DFT results

a collision-limit estimate on CCSD(T)//PBE0-D3(BJ) gives the gas-phase reaction NbPhCl4 → NbCl4 + Ph (remark: not checked against measurements) a common logarithm of an upper bound on the high-pressure-limit rate constant in s⁻¹ at 200 °C of -4.0, a common logarithm of an upper bound on the high-pressure-limit rate constant in s⁻¹ at 300 °C of 0.1 and a common logarithm of an upper bound on the high-pressure-limit rate constant in s⁻¹ at 400 °C of 2.9.
DD-r²SCAN gives a substitutional gold impurity adjacent to a hydrogen interstitial defect in c-silicon (total magnetic moment 2 μB for q = 0 and 1 μB for q = -1) (remark: the spin is unsure; one vibration describes it poorly; such barriers missed their lab check, and real ones can be far lower) a Marcus barrier for conduction-band electron capture by the 0 charge state of 0.18 eV.
ωB97M-V/SMD//B3LYP-D4 gives the aqueous cleavage of the Si-O bond of Si(OSiH3)F2-OSiH3 (a cluster model of SiO2) by F⁻ (3 further explicit waters, etchant at 1 mol/L, associative path) (remark: this method missed its lab check) a relative electronic energy of intermediate 3 (adduct, separated reactants as zero) of -59.6 kJ mol⁻¹, an electronic energy of the fourth saddle point (Si–O dissociation step) relative to the separated-reactant asymptote of -56.2 kJ mol⁻¹ and an electronic energy change from the isolated reactants to the product complex of -83.0 kJ mol⁻¹.
ωB97M-V/SMD//B3LYP-D4 gives Si–Ge oxidation by HO₂⁻(aq) in SiGe modeled as the SiH₂(GeH₃)-GeH₃ cluster (1 M etchant, +3 explicit H2O, multi-step oxidation) (remark: this method missed its lab check; the change with temperature is unreliable; ωB97M-V's barriers for Ge and SiGe are far above those from measured etch rates) a ΔG‡(80 °C, largest rise from reactants or any earlier minimum) of 66.6 kJ mol⁻¹ and a log10 of the Eyring rate constant per bond (s⁻¹) at 80 °C and 1 M etchant of 3.0.
DFT-r2SCAN predicts that an antimony substitutional on nitrogen in β-silicon nitride (N site, CN = 3 (Si), d_avg = 1.74 Å, M = 1 μB (q = -3), 0 μB (q = -4)) (remark: it has rearranged away from the named sites; one charge is never the lowest (negative U); an unsure charge correction; such energies were too low in their lab check) has a vertical photoionisation energy for electron release from charge state -4 of 1.32 eV and a vertical emission energy for recombination of a valence band hole with the defect in charge state -4 of 3.66 eV.
DFT-r2SCAN predicts that a phosphorus substitutional on selenium adjacent to a hydrogen interstitial defect in 2H-tungsten diselenide (2H polytype, at the measured lattice, charge 0, C3v symmetry, atom: the defect's H, with 1 P as neighbours) has a largest wavenumber from the one-atom partial Hessian (rest of the lattice frozen) of 2407 cm-1, an Einstein wavenumber along the intermediate principal axis (all other atoms fixed) of 628 cm-1 and an Einstein-oscillator wavenumber ν̃_E for one atom vibrating along its axis of smallest force constant in an otherwise rigid lattice of 624 cm-1.
DFT-r2SCAN gives a zinc substitutional on aluminum in YAG (YAG) (24d site, 4-fold O coordination, mean distance 1.77 Å) (remark: this charge state isn't settled) a net atomic charge of Zn from Bader analysis, defect charge state +2 of 1.27 e and a net atomic charge of Zn from Bader analysis, defect charge state -1 of 1.28 e.
DD-PBE0 gives interstitial fluorine in amorphous indium gallium zinc oxide (In:Ga:Zn = 10:1:1) (site of a threefold-coordinated fluoride anion at charge -1, F–In distances of 2.19, 2.28 and 2.32 Å, Fermi energy at the conduction band edge, with respect to ½F₂) (remark: a learned potential made the glass; not checked against measurements; one site in one model) an energy required to form the defect in charge state -1 of -2.62 eV.